DFT results

Within BEEF-vdW on rev-vdW-DF2 geometries, an ordered monolayer of the silanetriol C8H20O3Si (O-H* + R-Si(OH)3 → O-Si(OH)2R* + H2O, R = octyl) on hydroxylated monoclinic ZrO2(-111) with 4.5 bridging OH per nm² (surface density 4.51 molecules per nm², 2 in each cell) (remark: this kind of calculation missed its lab check; such changes were mostly too negative; the silanes aren't cross-linked; includes a rearrangement of the surface) is found to have a WF shift vs. uncoated substrate (flat-band vacuum-level step) of 0.05 eV.